Calculated properties

Formula; System; Functional; Nearest-neighbor Mg-Mo distance (shortest) [Å]; Bader charge on the magnesium solute [e]; Segregation-induced normal expansion of the grain boundary, relative to the undecorated boundary [Å]
Mg at the Σ5 twist boundary on the (001) plane of bcc Mo; Mo-site substitution, solute areal density 1.01 nm⁻²; r2SCAN meta-GGA; 2.73; 1.56; 0.03